Simulation summary

We ran r²SCAN with spin–orbit coupling on KBa2Cr2F11 (I4/mmm) and found that its local orbital moment on Cr for spin quantisation along the c axis is -0.024 μB and its Cr orbital magnetic moment (spin quantization axis along a) is -0.025 μB. We ran r²SCAN on silver nitrate (P21212) and found that its calculated direct gap Eg^dir is 2.54 eV. When Ni15Al4Sn (P4/mmm) is calculated with r²SCAN, the 11 component of the elastic stiffness tensor in Voigt notation is 275 GPa, the 12 component of the elastic stiffness tensor in Voigt notation is 160 GPa, the 13 component of the elastic stiffness tensor in Voigt notation is 163 GPa, the 33 component of the elastic stiffness tensor in Voigt notation is 265 GPa, the 44 component of the elastic stiffness tensor in Voigt notation is 140 GPa and the 66 component of the elastic stiffness tensor in Voigt notation is 141 GPa. We ran r²SCAN shifted to the HSE06 gap on Sr2YBiO6 (C2/m) and found that its long-wavelength limit of the optical refractive index n∞ is 1.97, its electronic part of the relative permittivity (εel) is 3.87, its real part of the complex refractive index at 589 nm is 2.02, its Δn (long-wavelength limit) is 0.022, its double refraction for 589 nm light is 0.023 and its Abbe number (νd) is 26.